Simulation summary

Q: What does r2SCAN give for monoclinic Al2Ni2O7 (C2/m)?
A: The shear modulus is 56 GPa and the Young's modulus E is 140 GPa.

Q: What does r2SCAN give for monoclinic GeLi2NiO4 (P2/c)?
A: The mass density is 5.01 g/cm³, the E_hull (compound itself excluded from the hull) is 6 meV atom⁻¹ and the cohesive energy per atom is 4.77 eV/atom.

Q: What does r2SCAN, of the electrons alone, at long wavelengths give for KMg3AlSi3O10(OH)2 (P1)?
A: The double refraction is 0.038 and the RI is 1.573.
Experiment gives KMg3AlSi3O10(OH)2 (phlogopite, C2/m) a refractive index of 1.56 (at 589 nm, mineral). Experiment gives KMg3AlSi3O10(OH)2 (phlogopite, C2/m) a size of the birefringence of 0.03.

Task: estimate the r2SCAN+rVV10, harmonic result for Be8SnTe10 (P2221).
Answer: frequency of the lowest-lying optic mode at the Brillouin-zone centre (r²SCAN, imaginary taken as negative) 13 cm-1, highest zone-centre mode frequency from r²SCAN, neglecting LO–TO splitting 533 cm-1, DFT (r2SCAN) frequency of the lowest-lying period-doubling lattice mode (imaginary taken as negative) 9 cm-1, max. imag. phonon freq. (r2SCAN, listed as negative, 0 if none) 0 cm-1, ω_max (r2SCAN) 533 cm-1 and r²SCAN mean phonon frequency 250 cm-1

Q: What does r2SCAN give for orthorhombic HfPtRuSb2Zr (Pmm2)?
A: The K0 is 152 GPa.

Q: What does r2SCAN+rVV10 give for a (10-12)-oriented hexagonal Mg3SSe2 surface (P6_3/mmc)?
A: The surface energy is 0.81 J/m^2.

Q: What does r2SCAN+rVV10 give for a (02-21)-oriented rhombohedral Cd7Ge39K2Sr6 surface (R3) (remark: may be polar)?
A: The surface energy is 0.79 J/m^2.

Task: estimate the the Boltzmann equation for a metal (r2SCAN, scaled by Ziman's formula, with PBEsol's spin-orbit correction) result for Sc5As4Te (Immm).
Answer: ρph(77 K) from Ziman's formula (r2SCAN, with any SOC correction) 2.35 micro-ohm cm

Q: What does PBEsol give for cubic CuLi2Sb (F-43m)?
A: The K0 is 59 GPa.

Q: What does HSE06 give for ZnO (P42/mnm)?
A: The computed electronic band gap is 2.53 eV.
Experimentally, ZnO (P63mc) has a band gap of 3.37 eV (300 K).

Q: What does derived from AMSET without the carriers' screening of phonons (r2SCAN's bands fitted to HSE06's, with spin-orbit coupling), and from the phonons' Boltzmann equation (r2SCAN) give for monoclinic GaO6Rh3 (Pc) (temperature: 300)?
A: The peak n-type ZT at 900 K with the lattice thermal conductivity scaled from 300 K is 0.16.

Task: estimate the r2SCAN with independent particles and HSE06's gap, where absorption reaches 1 per μm result for trigonal Cu2S4SiSn (P3_121) (gap: HSE06, wavelength: 589, thickness: 500) (remark: by direct transitions alone, 0.44 eV above the indirect gap).
Answer: absorption onset (α = 1 μm⁻¹) 2.72 eV

Q: What does Meep, on r2SCAN+U with the gap of HSE06 give for monoclinic CuNb2O6 (P21/c)?
A: The ER of the wire-grid polarizer (WGP) at 365 nm is 0.2 dB and the wire-grid polarizer transmittance at 365 nm is 96 %.

Task: estimate the r2SCAN+rVV10 result for monoclinic As4Cu6S9 (P2_1).
Answer: shear modulus 29 GPa and Young's modulus E 76 GPa

Q: What does r2SCAN with the coupling to phonons give for Zr2Nb2In (I4/mmm)?
A: The r2SCAN Sommerfeld coefficient is 18.59 mJ/(mol K²).

Task: estimate the Boltzmann equation in r2SCAN+U, with Ni's mass set to 24.3 result for tetragonal Mg11NiO12 (P4/mmm) (temperature: 300, grain: 20, mass of: Ni, mass: 24.3) (remark: without scattering by spins).
Answer: κ_lat,b(300 K) from r²SCAN+U BTE calculations with the mass of one atomic species changed 45.19 W/(m K), κph ∥ c (300 K, phonon BTE, r2SCAN+U, mass of one atomic species changed) 48.61 W/(m K) and r2SCAN+U mean phonon thermal conductivity κph from the Boltzmann transport equation for 20 nm grains at 300 K with the mass of one atomic species altered 17.11 W/(m K)